Computed values

HISS predicts that Si on C's site next to interstitial O in 4H-SiC in P63mc (on the hexagonal site of C, net spin 1 μB at charge -1 and 0 μB at charge -2) (remark: one charge is never the lowest (negative U); such values missed their lab check) has a relaxation energy (charge -1, from the geometry of charge -2) of 0.86 eV, a Huang Rhys factor (charge -1, from the geometry of charge -2) of 18, an effective phonon energy (charge -1, along the -1/-2 configuration coordinate) of 46 meV, a relaxation energy (charge -2, from the geometry of charge -1) of 0.89 eV, a Huang Rhys factor (charge -2, from the geometry of charge -1) of 18 and an effective phonon energy (charge -2, along the -1/-2 configuration coordinate) of 47 meV.
HSE06 gives substitutional germanium on the yttrium site in cubic yttrium(III) oxide (Y site type: 6 × O at mean 2.28 Å, spin polarization 0 μB at q = -1 and 1 μB at q = -2, metastable minimum used for q = -1) (remark: such values missed their lab check) a relaxation energy (charge -1, from the geometry of charge -2) of 1.52 eV.